Calculated properties

CoP3 skutterudite, neutral cobalt-site vacancy, supercell of 32 atoms, under cobalt-rich conditions; GGA-PBEsol; defect formation energy: 5.1 eV
TaSe2, neutral selenium-site vacancy in a sheet, supercell of 36 atoms, under selenium-rich conditions; PET-MAD-S 1.6 (machine-learned potential); defect formation energy: 1.9 eV
orthorhombic HfZrO4 (space group #65), neutral oxygen-site vacancy (next to 2 Hf and 1 Zr), 24-atom cell, chemical potentials of the pure elements; GGA-PBEsol (remark: doubtful: it includes the strain energy of another functional's geometry); defect formation energy: 7.1 eV
tetragonal GaAlP2 (space group #115), neutral gallium antisite on the phosphorus site, 32-atom cell, chemical potentials of the pure elements; revPBE+D3(BJ) (remark: doubtful: it includes the strain energy of another functional's geometry); defect formation energy: 3.2 eV
GeBiSbTe4 (space group C2/m), neutral O interstitial, 42-atom cell, from the pure elements; rVV10; defect formation energy: -0.9 eV
maslovite (PtBiTe), neutral tellurium antisite on the bismuth site, 24-atom cell, chemical potentials of the pure elements; GGA-PBEsol; defect formation energy: 0.2 eV
monoclinic LiYAgP2 (space group #10), neutral yttrium antisite on the lithium site, 30-atom cell, chemical potentials of the pure elements; GGA-PBEsol; defect formation energy: 0.6 eV
hexagonal Ag2O (space group #164), neutral oxygen-site vacancy, supercell of 27 atoms, under oxygen-rich conditions; r²SCAN; defect formation energy: -0.3 eV
Y2Ti2GeSi (space group P4mm), neutral Ti-on-Y antisite (next to 1 Ge, 4 Si and 4 Ti), 24-atom cell, from the pure elements; rSCAN (remark: doubtful: it includes the strain energy of another functional's geometry); defect formation energy: 0.4 eV
tetragonal Al3Sn (space group #139), neutral aluminum-site vacancy (site 1 of 2), supercell of 32 atoms, under aluminum-rich conditions; GGA-PBEsol; defect formation energy: 0.0 eV
hexagonal TiAl (space group #187), neutral aluminum-site vacancy, supercell of 36 atoms, under titanium-rich conditions; PW91 (remark: doubtful: it includes the strain energy of another functional's geometry); defect formation energy: 1.8 eV
tetragonal Sc2PBr3 (space group #123), neutral bromine-site vacancy (4-fold site), 24-atom cell, chemical potentials of the pure elements; GGA-PBEsol (remark: doubtful: it includes the strain energy of another functional's geometry); defect formation energy: 4.0 eV
hexagonal WMoS4 (space group #187), neutral tungsten antisite on the molybdenum site, 24-atom cell, chemical potentials of the pure elements; PBE+D3(BJ); defect formation energy: 0.1 eV
chalcopyrite MgSiN2 (space group I-42d), neutral N vacancy, 32-atom cell, from the pure elements; GGA-PBEsol; defect formation energy: 5.4 eV
orthorhombic ZrTa2C3 (space group #47), neutral carbon interstitial, 24-atom cell, chemical potentials of the pure elements; r²SCAN (remark: doubtful: it includes the strain energy of another functional's geometry); defect formation energy: 4.5 eV
monoclinic BaPd2As2 (space group #10), neutral palladium-site vacancy, 30-atom cell, chemical potentials of the pure elements; PET-MAD-S 1.6 (machine-learned potential); defect formation energy: 0.9 eV